First-principles data

Within HSE06, the (001) surface of Sr2SnS3 (C2/c) (7.9 Å film) is found to have an average distance from each atom to its closest neighbor of 2.691 angstrom, a separation of the film's two opposite outermost atomic planes of 6.548 angstrom and a shortest nearest-neighbor distance of 2.568 angstrom.

Within HSE12, trigonal Ga$_{2}$Pt$_{2}$Rh (11-20) (P-3m1, #164) (film 8.2 angstroms in thickness) (remark: doubtful: it includes the strain energy of another functional's geometry) is found to have a surface energy per unit area of 1.7 J/m^2.